DFT results

1. tetragonal Pd2NbTi3 (#123): PBEsol+SOC density of states N(E) averaged over approximately E_F ± 0.2 eV 1.236 states/eV per atom
2. hexagonal AlNi2Zr (#194): WC density of states N(E) averaged over approximately E_F ± 0.2 eV 0.708 states/eV per atom
3. SrIn2 (P4/nmm): OFR2 density of states N(E) averaged over approximately E_F ± 0.2 eV 0.279 states/eV per atom
4. cubic ordered Hf0.5Zr0.5Mn2 (#216): rev-vdW-DF2+SOC density of states N(E) averaged over approximately E_F ± 0.2 eV 1.103 states/eV per atom, largest local spin magnetic moment μ_spin 0.750 μ_B, magnitude of the largest atomic orbital magnetic moment 0.010 μ_B
5. hexagonal Cu2Ca2PAs (#187): LDA density of states N(E) averaged over approximately E_F ± 0.2 eV 0.167 states/eV per atom
6. Li2TlAsTe4 (I-42m): LDA (remark: doubtful: it relaxed to a cell whose proportions differ from the given one's by over 8%) density of states N(E) averaged over approximately E_F ± 0.2 eV 0.171 states/eV per atom, elastic stiffness constant C11 49.28 GPa, elastic stiffness constant C12 30.66 GPa, elastic stiffness constant C13 19.23 GPa, elastic stiffness constant C33 34.17 GPa, elastic stiffness constant C44 -1.96 GPa
7. tetragonal NiRuSi2 (#99): PBEsol density of states N(E) averaged over approximately E_F ± 0.2 eV 0.465 states/eV per atom, average Fermi velocity 2.558 10⁵ m/s, modulus of rigidity (Hill average) 86.83 GPa, VRH-averaged elastic modulus E 229.6 GPa, unscreened plasma energy averaged over polarisation directions 3.201 eV, in-plane Drude plasma frequency 2.853 eV
8. hexagonal CuAu (#187): vdW-DF2 density of states N(E) averaged over approximately E_F ± 0.2 eV 0.309 states/eV per atom, average Fermi velocity 11.37 10⁵ m/s, unscreened plasma energy averaged over polarisation directions 7.930 eV, in-plane Drude plasma frequency 7.923 eV, Drude plasma frequency for light polarized along c 7.944 eV, direction-averaged ρλ 9.148 10⁻¹⁶ Ω m²
9. orthorhombic GaAlZn4Sr2Ge2 (#38): PBEsol density of states N(E) averaged over approximately E_F ± 0.2 eV 0.236 states/eV per atom
10. hexagonal RhSc3Y3Si2 (#189): HSE06 density of states N(E) averaged over approximately E_F ± 0.2 eV 0.789 states/eV per atom
11. HfSn2 (I4/mmm): r2SCAN+rVV10+SOC density of states N(E) averaged over approximately E_F ± 0.2 eV 0.806 states/eV per atom, average Fermi velocity 5.306 10⁵ m/s
12. trigonal V2ZrTiN4 (#156), keeping the TiNbV2N4 lattice: BEEF-vdW density of states N(E) averaged over approximately E_F ± 0.2 eV 0.554 states/eV per atom